Calculations on Ge2 Li1 O6 Sc1 [#26] with r2SCAN yield a shear modulus of 113 GPa and a Young's modulus of 285 GPa.
With r2SCAN, we obtain for Cl1 Ir1 S2 Tl2 [#11] a net magnetic moment of 0.00 μB per atom.